r²SCAN+U+rVV10 predicts that FrFe$_2$Cl$_6$ in C2 has an electron mass (along c) of 4.6 m_e.
r²SCAN+rVV10 predicts that C$_6$H$_{11}$ClNO$_2$Rh in P$\bar{1}$ has an electron mass (at 2° from [1−10]) of 4.2 m_e, an electron mass (at 4° from [110]) of 9.8 m_e and an electron mass (normal to the ab plane) of 16 m_e.
r²SCAN+rVV10 predicts that ordered In$_{0.5}$Al$_{0.5}$Sb in R3m has an electron mass (in the ab plane) of 0.15 m_e and an electron mass (along c) of 0.15 m_e.
r²SCAN+rVV10 predicts that C13H9BrO in P-1 has an electron mass (at 19° from the normal to the ab plane) of 12 m_e and an electron mass (at 26° from [110]) of 28 m_e.